Calculated properties

formula	symmetry	functional	result
ScInAlN3	P3m1	PBEsol	single-crystal elastic constant C33 438.4 GPa; single-crystal elastic constant C44 111.9 GPa; ν (Hill average) 0.251; polycrystalline longitudinal elastic wave velocity v_l 8.032 km/s; transverse elastic wave velocity in the polycrystal 4.634 km/s; Debye characteristic temperature from elastic data 695.8 K
TiMoCS	P-6m2	PBE	single-crystal elastic constant C33 328.4 GPa; single-crystal elastic constant C44 72.98 GPa
WGeSi	I4mm	PBE	single-crystal elastic constant C33 414.3 GPa; single-crystal elastic constant C44 163.6 GPa
HfZrTiGeO8	I-4	PBE	single-crystal elastic constant C33 288.1 GPa; single-crystal elastic constant C44 36.74 GPa; maximum zone-centre vibrational frequency of the computational cell 748.7 1/cm; HfZrGe2O8–HfZrTi2O8 mixing energy (I-4 endmembers as reference) -8.658 meV atom⁻¹; ν (Hill average) 0.378; polycrystalline longitudinal elastic wave velocity v_l 6.423 km/s
TaNbN	P31m	PBEsol	single-crystal elastic constant C33 472.9 GPa; single-crystal elastic constant C44 165.6 GPa; ν (Hill average) 0.282
CoIrNi2Si8	R-3m	r2SCAN	single-crystal elastic constant C33 324.7 GPa; single-crystal elastic constant C44 66.66 GPa; maximum zone-centre vibrational frequency of the computational cell 410.0 1/cm; ν (Hill average) 0.321; polycrystalline longitudinal elastic wave velocity v_l 6.684 km/s; transverse elastic wave velocity in the polycrystal 3.434 km/s
Hf2ZrTa3N6	P3m1	PBEsol	single-crystal elastic constant C33 584.6 GPa; single-crystal elastic constant C44 145.3 GPa; ν (Hill average) 0.264
Li4PCl	R-3m	PBE	single-crystal elastic constant C33 36.61 GPa; single-crystal elastic constant C44 11.47 GPa
LaYGeI2	R3m	PBE+D3(BJ)	single-crystal elastic constant C33 34.05 GPa; single-crystal elastic constant C44 11.55 GPa; ν (Hill average) 0.248
MgZnSn2O6	R3	PBE	single-crystal elastic constant C33 206.0 GPa; single-crystal elastic constant C44 42.70 GPa; ν (Hill average) 0.320; polycrystalline longitudinal elastic wave velocity v_l 6.064 km/s; transverse elastic wave velocity in the polycrystal 3.121 km/s; Debye characteristic temperature from elastic data 456.8 K
TaNbC	P3m1	PBEsol	single-crystal elastic constant C33 484.4 GPa; single-crystal elastic constant C44 107.5 GPa; ν (Hill average) 0.284; polycrystalline longitudinal elastic wave velocity v_l 6.070 km/s; transverse elastic wave velocity in the polycrystal 3.334 km/s; Debye characteristic temperature from elastic data 462.2 K
InGa4As5	I-4	PBEsol	single-crystal elastic constant C33 103.1 GPa; single-crystal elastic constant C44 48.87 GPa; ν (Hill average) 0.263; empirical Vickers hardness estimate 5.752 GPa; polycrystalline longitudinal elastic wave velocity v_l 4.715 km/s; transverse elastic wave velocity in the polycrystal 2.674 km/s
In2PSb	R3m	PBE	single-crystal elastic constant C33 88.84 GPa; single-crystal elastic constant C44 20.39 GPa; ν (Hill average) 0.285; empirical Vickers hardness estimate 3.399 GPa
ZrMoTe8	P422	PBE	single-crystal elastic constant C33 71.16 GPa; single-crystal elastic constant C44 12.78 GPa; ν (Hill average) 0.235; polycrystalline longitudinal elastic wave velocity v_l 3.032 km/s; transverse elastic wave velocity in the polycrystal 1.784 km/s; Debye characteristic temperature from elastic data 188.8 K
Nb2Cr2CN	P4mm	PBEsol	single-crystal elastic constant C33 523.9 GPa; single-crystal elastic constant C44 126.0 GPa; ν (Hill average) 0.261; polycrystalline longitudinal elastic wave velocity v_l 8.165 km/s; transverse elastic wave velocity in the polycrystal 4.646 km/s; Debye characteristic temperature from elastic data 689.5 K
TaMoN2	P-3m1	PBE	single-crystal elastic constant C33 767.0 GPa; single-crystal elastic constant C44 259.8 GPa
InGaSe2	R3m	LDA	single-crystal elastic constant C33 33.33 GPa; single-crystal elastic constant C44 10.64 GPa
RbTiPBr2	P-6m2	PBEsol	single-crystal elastic constant C33 83.80 GPa; single-crystal elastic constant C44 21.06 GPa; ν (Hill average) 0.400
LaThRu6B4	P6/mmm	r2SCAN	single-crystal elastic constant C33 374.4 GPa; single-crystal elastic constant C44 91.02 GPa; ThRu3B2–LaRu3B2 mixing energy (P6/mmm endmembers as reference) -0.454 meV atom⁻¹; ν (Hill average) 0.305; polycrystalline longitudinal elastic wave velocity v_l 5.951 km/s; transverse elastic wave velocity in the polycrystal 3.151 km/s
Li2MgBi	P4/mmm	r2SCAN	single-crystal elastic constant C33 62.00 GPa; single-crystal elastic constant C44 24.22 GPa; ν (Hill average) 0.160; polycrystalline longitudinal elastic wave velocity v_l 3.823 km/s; transverse elastic wave velocity in the polycrystal 2.432 km/s; Debye characteristic temperature from elastic data 288.8 K
Sn2GeSi	R-3m	optB88-vdW	single-crystal elastic constant C33 92.04 GPa; single-crystal elastic constant C44 26.13 GPa
InAlBAs3	P3m1	PBE	single-crystal elastic constant C33 167.6 GPa; single-crystal elastic constant C44 33.44 GPa
Ga3PAsSb	P3m1	LDA	single-crystal elastic constant C33 146.5 GPa; single-crystal elastic constant C44 36.75 GPa; ν (Hill average) 0.256; empirical Vickers hardness estimate 6.189 GPa; polycrystalline longitudinal elastic wave velocity v_l 4.885 km/s; transverse elastic wave velocity in the polycrystal 2.798 km/s
IrPd	P4/mmm	PBE	single-crystal elastic constant C33 340.9 GPa; single-crystal elastic constant C44 146.4 GPa; ν (Hill average) 0.304; polycrystalline longitudinal elastic wave velocity v_l 4.942 km/s; transverse elastic wave velocity in the polycrystal 2.622 km/s; Debye characteristic temperature from elastic data 355.5 K